First-principles data

Task: estimate the rev-vdW-DF2 result for MgAuP [P3m1].
Answer: average DOS within approximately ±0.4 eV of the Fermi level 0.198 states/eV per atom

Task: estimate the HSE result for Zr₃Pt₃AlGa₂ [Amm2, orthorhombic].
Answer: average DOS within approximately ±0.4 eV of the Fermi level 0.206 states/eV per atom

Q: What does r²SCAN+rVV10 give for a neutral Cr vacancy (14-fold site) in Cr8N [P42/mnm] (36-atom cell) (remark: doubtful: the cells may be in different spin or electronic states, so their differences needn't come from the stated change)?
A: The average DOS within approximately ±0.4 eV of the Fermi level is 0.238 states/eV per atom.

Task: estimate the r²SCAN+D3(BJ)-ATM result for Sr₂MgAg₄Ga₃ [P4̄m2, tetragonal].
Answer: average DOS within approximately ±0.4 eV of the Fermi level 0.484 states/eV per atom

Q: What does GGA-PBEsol give for LaZn₂GeN [Cmcm, orthorhombic]?
A: The average DOS within approximately ±0.4 eV of the Fermi level is 0.168 states/eV per atom.

Q: What does GGA-PBEsol give for Al at the Si position in ThCr2Si2-type NpCo₂Si₂ (1 in 10) (remark: not the ground state)?
A: The average DOS within approximately ±0.4 eV of the Fermi level is 1.691 states/eV per atom, the spin polarization near the Fermi level is 62.33 %, the net spin magnetization integrated over the cell is 18.7 μB and the maximum spin magnetic moment on a single atom is 3.172 μB.

Task: estimate the r²SCAN result for a neutral native Mg interstitial in Sr₂MgIr₄Sb₃ [P4̄m2, tetragonal] (30-atom cell).
Answer: average DOS within approximately ±0.4 eV of the Fermi level 0.444 states/eV per atom

Q: What does HSE give for a neutral N interstitial defect in PtAu [P4/nmm, tetragonal] (36-atom cell)?
A: The average DOS within approximately ±0.4 eV of the Fermi level is 0.455 states/eV per atom.

Q: What does r²SCAN give for a neutral Sb vacancy defect (site 3 of 4) in In₄AlPSb₄ [R3m, rhombohedral] (30-atom cell)?
A: The average DOS within approximately ±0.4 eV of the Fermi level is 0.125 states/eV per atom.

Q: What does r²SCAN give for Ba₅Sr₂Ca₅ [C2/m, monoclinic]?
A: The average DOS within approximately ±0.4 eV of the Fermi level is 1.396 states/eV per atom.

Task: estimate the r²SCAN result for a neutral Al vacancy (site 2 of 3) in PtNi5Al6 [P4/mmm] (48-atom cell).
Answer: average DOS within approximately ±0.4 eV of the Fermi level 0.408 states/eV per atom

Q: What does r²SCAN give for vanadium at the La position in La₂Cu₂O₅ [Pbam, orthorhombic] (1 in 8)?
A: The average DOS within approximately ±0.4 eV of the Fermi level is 0.265 states/eV per atom.

Q: What does vdW-DF-C09 give for Au at the Hf position in dihafnium sulfide [P6₃/mmc, hexagonal] (1 in 16)?
A: The average DOS within approximately ±0.4 eV of the Fermi level is 0.460 states/eV per atom.

Task: estimate the vdW-DF-C09 result for a neutral Ge vacancy in Hf4GeSi [I422] (24-atom cell).
Answer: average DOS within approximately ±0.4 eV of the Fermi level 0.557 states/eV per atom

Task: estimate the GGA-PBEsol result for Sc4BiTe2Se [P2/m].
Answer: average DOS within approximately ±0.4 eV of the Fermi level 0.556 states/eV per atom

Task: estimate the GGA-PBEsol result for a neutral Co-on-In antisite (next to 1 Co, 4 Hf, 5 In and 2 Zr) in Hf2Zr2Co2In5 [P2/m] (33-atom cell).
Answer: average DOS within approximately ±0.4 eV of the Fermi level 0.618 states/eV per atom, net spin magnetization integrated over the cell 0.000 μB and maximum spin magnetic moment on a single atom 0.000 μB